Simulation summary

According to DFT-PBEsol, InB4PSb4 (I-4) has a volume of 19 Å3/atom.

According to DFT-PBEsol, Ba2IrZnO6 (Fm-3m) (remark: not the ground state; without LO-TO splitting) has a maximum zone-center phonon frequency (no LO-TO splitting) of 729 cm-1.

According to MACE-MPA-0 (machine-learned potential), trigonal RhCu$_4$Al$_3$ (P3m1, no. 156) has a c$_{44}$ of 42.21 GPa, a Voigt-Reuss-Hill Poisson ratio ν$_{VRH}$ of 0.332, a longitudinal wave velocity of the polycrystalline aggregate of 5.193 km/s, a polycrystalline shear wave velocity of 2.602 km/s and a Debye temperature (elastic) of 364.5 K.

According to DFT-r2SCAN, Co4PdPt3 (I4/mmm) (remark: without LO-TO splitting) has a maximum zone-center phonon frequency (no LO-TO splitting) of 246 cm-1.